{"formula": "O6PbSrTiZr", "sg": "Pmm2", "case": "uniaxial strain ∥ [001]: -3%", "xc": "HSE", "computed minimum direct band gap [eV]": 4.250}
{"formula": "LaNaO4V", "sg": "I4mm", "case": "ferromagnetic", "xc": "GGA-PBE", "average volume per atom [A^3/atom]": 13}
{"formula": "MoO9Te2", "sg": "Cmmm", "xc": "PET-OMAD-S (machine-learned potential)", "minimum optical phonon frequency ω_min at the Γ point (imaginary modes negative) [1/cm]": -416.4}
{"formula": "titanium ditelluride", "case": "2D form", "xc": "MS2", "electronic DOS in a window of about ±0.2 eV centered on the Fermi energy [states/eV per atom]": 0.412}